MnP-type platinum monogermanide(100) slab in Pnma, 5.7 Å slab by GGA-PBEsol (remark: doubtful) => density of states within about 0.2 eV of the Fermi energy 0.572 states/eV per atom
AlIn2GaAsP3 in Cm by HSE => calculated band gap 1.82 eV
IrPdSi2 in Pmm2, Ga substituting for Si (Ga(Si)) (site 4 of 6), 16.7% Ga doping by optB88-vdW => density of states within about 0.4 eV of the Fermi energy 0.316 states/eV per atom
AlP (aluminium phosphide), (110) film, thickness ≈ 8 Å, As substituted for the outermost P by HSE => calculated band gap 1.89 eV
Sc4InN5 in C2/m, (100) surface, 13.8 Å film by r²SCAN+D3(BJ) => surface formation energy 3.83 J m-2
BaSrSi2N4 in Cmc21 by revPBE+D3(BJ) => calculated band gap 2.98 eV
PtAuIn4 in R-3m by GGA-PBEsol => cell parameter a 4.547 Å, length of lattice vector c 22.33 Å
hexagonal gadolinium(III) oxide(0001) slab, 17.5 Å slab by HSE => calculated band gap 5.26 eV [measured: bulk Gd2O3 (Ia-3): band gap 5.3 eV (approximate)]